First-principles data

Mn1 N2 Ni1 (space group No. 122) was studied in MACE-MPA-0 (machine-learned potential), where its arithmetic mean of the Voigt and Reuss shear moduli equals 37.56 GPa, its VRH Young's modulus equals 102.9 GPa, its c11 equals 164.6 GPa, its c12 equals 102.4 GPa, its c13 equals 116.6 GPa and its c33 equals 196.7 GPa.
Within PET-OMat-S (machine-learned potential), Nb5AlSn2 (space group I4/mcm) is found to have an arithmetic mean of the Voigt and Reuss shear moduli of 63.23 GPa, a VRH Young's modulus of 166.2 GPa, a c11 of 266.9 GPa, a c12 of 92.74 GPa, a c13 of 95.56 GPa and a c33 of 238.6 GPa.
Within PBEsol, In2 Mg1 S1 Se1 Te2 (space group No. 1) is found to have an arithmetic mean of the Voigt and Reuss shear moduli of 13.81 GPa, a VRH Young's modulus of 35.48 GPa, a highest Γ-point phonon frequency of the simulation cell of 312.9 1/cm, an enthalpy of mixing ΔH_mix from the C2 end members MgIn₂Se₂Te₂ and MgIn₂S₂Te₂ of 0.251 meV atom⁻¹, a νH of 0.284 and a polycrystalline longitudinal sound velocity of 3.085 km/s.
Within PET-OMat-S (machine-learned potential), Fe2 La1 Si1 (space group No. 166) is found to have an arithmetic mean of the Voigt and Reuss shear moduli of 39.14 GPa, a VRH Young's modulus of 102.9 GPa, a c11 of 200.7 GPa, a c12 of 77.92 GPa, a c13 of 40.81 GPa and a c33 of 137.2 GPa.
Within PET-OMat-S (machine-learned potential), As3 Ba2 Mn2 P1 Rh2 (space group No. 5) is found to have an arithmetic mean of the Voigt and Reuss shear moduli of 31.38 GPa, a VRH Young's modulus of 77.06 GPa, a highest Γ-point phonon frequency of the simulation cell of 347.6 1/cm, an enthalpy of mixing ΔH_mix from the I4̄m2 end members BaMnRhP₂ and BaMnRhAs₂ of 8.577 meV atom⁻¹, a νH of 0.228 and a polycrystalline longitudinal sound velocity of 3.658 km/s.
Ac4 Br1 Cl3 O4 (space group No. 107) was studied in PBEsol, where its arithmetic mean of the Voigt and Reuss shear moduli equals 33.57 GPa, its VRH Young's modulus equals 86.85 GPa, its highest Γ-point phonon frequency of the simulation cell equals 487.1 1/cm, its enthalpy of mixing ΔH_mix from the P4/nmm end members AcOBr and AcOCl equals 5.152 meV atom⁻¹, its νH equals 0.294 and its polycrystalline longitudinal sound velocity equals 3.902 km/s.
Al1 Ga1 In1 Te3 (space group No. 8) was studied in SevenNet-l3i5+D3(BJ) (machine-learned potential), where its arithmetic mean of the Voigt and Reuss shear moduli equals 9.44 GPa, its VRH Young's modulus equals 24.49 GPa, its highest Γ-point phonon frequency of the simulation cell equals 346.5 1/cm, its enthalpy of mixing ΔH_mix from the C2/m end members Ga₂AlTe₃ and In₂AlTe₃ equals 7.773 meV atom⁻¹ and its νH equals 0.297.
Within MACE-MPA-0 (machine-learned potential), In1 Ni6 Sn1 (space group No. 187) is found to have an arithmetic mean of the Voigt and Reuss shear moduli of 63.12 GPa, a VRH Young's modulus of 167.1 GPa, a c11 of 241.0 GPa, a c12 of 121.0 GPa, a c13 of 106.2 GPa and a c33 of 273.8 GPa.